Task: estimate the r2SCAN with semicore states result for an O atom (bonded to 2 In, 1 Ga and 1 Zn at 1.90 to 2.33 Å) in amorphous InGaZnO4 of low density (5.53 g/cm³) (defect-free, quenched sample 2) (remark: such values missed their lab check; a learned potential made the glass).
Answer: quadrupole coupling C_Q of ¹⁷O 2.78 MHz